Formula; Functional; Remark; Result
AlN grown at 750 °C (anion share 1) with Mg at a doping level of 10^19 cm⁻³; VASP (PBEsol with hybrid band edges); -; acceptor transition level relative to the VBM 1.22 eV
ZnTe with 30% MgTe, doped with 10^18.3 cm⁻³ Li, grown at 1000 °C with anion share 0.75 and 10^0 bar of hydrogen, annealed at 450 °C; VASP (PBEsol with hybrid band edges); -; "acceptor transition level relative to the VBM 0.0935 eV; supersaturation expressed as a chemical potential difference -0.584 eV"
GaSb doped to 10^20.05 cm⁻³ with zinc, grown at 700 °C in 10^−1 bar of hydrogen with the anion chemical potential a fraction 0.6 of the way from the anion-poor to the anion-rich limit, and subsequently annealed at 400 °C; HSE (33% exact exchange) with PBEsol spin-orbit shift; -; acceptor transition level relative to the VBM 0.0106 eV
cubic GaN, doped with 10^17 cm⁻³ Mg, grown at 700 °C with anion share 1; VASP (PBEsol with hybrid band edges); -; acceptor transition level relative to the VBM 0.127 eV
4H polytype of SiC containing 10^20.3 Al dopant atoms/cm³ after growth at 2100 °C in a 10^−1 bar hydrogen ambient with anion share 0.9; HSE06 with charged-cell correction; hydrogen from H2 or its compound with the anion, whichever gives it the lower chemical potential; acceptor transition level relative to the VBM 0.213 eV
ZnTe grown at 500 °C (anion share 0.6) with P at a doping level of 10^17.5 cm⁻³; HSE (33% exact exchange) with PBEsol spin-orbit shift; -; acceptor transition level relative to the VBM 0.0447 eV
Cu2O grown at 750 °C (anion share 0.8) with Li at a doping level of 10^16.6 cm⁻³; our DFT code (r²SCAN); -; "acceptor transition level relative to the VBM 0.145 eV; log10 of the compensating charge concentration in cm⁻³ 15.15"
MoSe2 grown at 1100 °C (anion share 0.8) with Nb at a doping level of 10^20.6 cm⁻³; HSE06 with charged-cell correction; -; acceptor transition level relative to the VBM 0.151 eV
GeO2 doped to 10^16.3 cm⁻³ with gallium, grown at 600 °C in 10^−5 bar of hydrogen with the anion chemical potential a fraction 1 of the way from the anion-poor to the anion-rich limit, and subsequently annealed at 600 °C; HSE (33% exact exchange) with charged-cell correction; hydrogen from H2 or its compound with the anion, whichever gives it the lower chemical potential; acceptor transition level relative to the VBM 0.682 eV
GaAs:Zn (50% GaSb, [Zn] = 10^19.3 cm⁻³, growth temperature 550 °C, anion share 0.3); HSE (33% exact exchange) with PBEsol spin-orbit shift; -; acceptor transition level relative to the VBM 0.0171 eV
Al/Ge co-doped 4H-SiC (N_Al = 10^19.6 cm⁻³, N_Ge = 10^19.8 cm⁻³, T_growth = 1750 °C, anion share = 1); HSE06 with charged-cell correction; -; acceptor transition level relative to the VBM 0.213 eV
InP with 15% AlP, doped with 10^18.3 cm⁻³ Mg, grown at 720 °C with anion share 0.75 and 10^−1 bar of hydrogen, annealed at 550 °C; HSE (33% exact exchange) defect calculations; -; acceptor transition level relative to the VBM 0.0534 eV
BAs doped to 10^17.4 cm⁻³ with silicon, grown at 850 °C in 10^−1 bar of hydrogen with the anion chemical potential a fraction 0 of the way from the anion-poor to the anion-rich limit, and subsequently annealed at 600 °C; HSE (25% exact exchange, 33% in cubic BN); -; acceptor transition level relative to the VBM 0.0466 eV
MoS2 grown at 1100 °C (anion share 0.85) with Nb at a doping level of 10^19.5 cm⁻³; HSE06 with PBEsol spin-orbit shift; -; acceptor transition level relative to the VBM 0.167 eV
boron-doped Ge–50% Si alloy grown at 900 °C with a dopant concentration of 10^19.2 cm⁻³; HSE (25% exact exchange in Si, 33% in Ge); -; acceptor transition level relative to the VBM 0.0179 eV
CdTe, doped with 10^17.4 cm⁻³ As, grown at 420 °C with anion share 0.2; HSE (33% exact exchange) with PBEsol spin-orbit shift; -; acceptor transition level relative to the VBM 0.0821 eV
InAs:Zn (47% GaAs, [Zn] = 10^18.6 cm⁻³, growth temperature 700 °C, anion share 0.8); HSE (33% exact exchange) with PBEsol spin-orbit shift; -; acceptor transition level relative to the VBM 0.0198 eV
BAs, doped with 10^19.7 cm⁻³ Be, grown at 850 °C with anion share 0.6; HSE (25% exact exchange, 33% in cubic BN); -; acceptor transition level relative to the VBM 0.0488 eV
GaSb grown at 500 °C (anion share 0.6) with Be at a doping level of 10^19 cm⁻³; HSE (33% exact exchange) with PBEsol spin-orbit shift; -; acceptor transition level relative to the VBM 0.0107 eV
lithium-doped ZnO with a dopant concentration of 10^18.5 cm⁻³, grown at 1300 °C with anion share 1 and a hydrogen partial pressure of 10^0 bar; VASP (PBEsol with hybrid band edges); hydrogen from H2 or its compound with the anion, whichever gives it the lower chemical potential; acceptor transition level relative to the VBM 0.400 eV
C-doped GaP (10^17 cm⁻³) grown at 950 °C with an anion share of 0; HSE (33% exact exchange) defect calculations; -; acceptor transition level relative to the VBM 0.0393 eV
CuAlS2 grown at 650 °C (anion share 1, Cu share 0.5) with Na at a doping level of 10^18.8 cm⁻³; VASP (PBEsol); -; "acceptor transition level relative to the VBM 0.215 eV; log10 of the compensating charge concentration in cm⁻³ 14.94; supersaturation expressed as a chemical potential difference -0.0675 eV"
silicon grown at 1200 °C under a hydrogen partial pressure of 10^−3 bar with gallium and tin concentrations of 10^20.4 and 10^20 cm⁻³ respectively; HSE (25% exact exchange in Si, 33% in Ge); -; acceptor transition level relative to the VBM 0.0513 eV
CuI grown at 350 °C (anion share 0.7) with Zn at a doping level of 10^16.5 cm⁻³; HSE (33% exact exchange) with PBEsol spin-orbit shift; -; acceptor transition level relative to the VBM 0.150 eV